DFT results

According to r²SCAN, CuCoTe4 (C2/m) has a nearest neighbours (Co–Te) of 2.53 Å and a nearest neighbours (Cu–Te) of 2.56 Å.
According to r²SCAN, La4Ni2C5 (Pmm2) has a field gradient Vzz (Ni) of 5.88 ×10²¹ V/m², a field gradient's asymmetry (Ni) of 0.26, a quadrupole coupling size (Ni) of 23.0 MHz and a highest NQR line (Ni) of 11.6 MHz.
According to r2SCAN+rVV10, Hg5Te4Se (R3m) has an interband ε2 (0.5 eV) of 3.9, an interband ε2 (0.75 eV) of 4.3, an interband ε2 (1 eV) of 4.6, an interband ε2 (1.25 eV) of 4.9, an interband ε2 (1.5 eV) of 6.3 and an interband ε2 (2 eV) of 12.
At the r²SCAN level, Sr2Pt2Zn (C2/c) shows a volume of 24 Å³/atom.
At the HSE06 level, C16H12CdN6O4 (C2/c) shows a calculated least direct gap of 3.14 eV and a calculated band gap with spin-orbit coupling of 3.14 eV.
At the r2SCAN+U level, SrCaCrNbO6 (Pc) shows a field gradient Vzz (Nb) of 0.74 ×10²¹ V/m², a field gradient's asymmetry (Nb) of 0.89, a quadrupole coupling size (Nb) of 5.71 MHz and a highest NQR line (Nb) of 0.887 MHz.
According to HSE06, AcMgOsO6 (P312) has a calculated least direct gap of 1.31 eV.
According to r²SCAN, ordered BaPt2Sb1.5As0.5 (P-4m2) has a plasma frequency of 4.01 eV, a rms Fermi velocity of 5.20 ×10⁵ m/s, a resistivity times mean free path of 18.6 ×10⁻¹⁶ Ω m², a lowest plasma frequency of 2.06 eV, a highest plasma frequency of 4.69 eV and a resistivity times mean free path along best axis of 13.5 ×10⁻¹⁶ Ω m².
According to r2SCAN+rVV10, C12H12Ag2N8Zn (P-42_1c) has a hole mass (in the ab plane) of 33 m_e and a hole mass (along c) of 0.47 m_e.
At the r²SCAN level, Hf4S (P2/c) shows a field gradient Vzz (S) of 0.53 ×10²¹ V/m², a field gradient's asymmetry (S) of 1, a quadrupole coupling size (S) of 0.882 MHz and a highest NQR line (S) of 0.509 MHz.
At the r²SCAN level, LaCu3S3 (P-31m) shows a mean electron mass of 0.94 m_e.
At the r²SCAN level, RbBiF4 (Pmmn) shows an energy of formation of -2.8 eV/atom.